Calculated properties

With optB88-vdW, we obtain for GaInN2 (space group R-3m) (remark: doubtful: it includes the strain energy of another functional's geometry) a formation energy per atom of 0.07 eV atom⁻¹.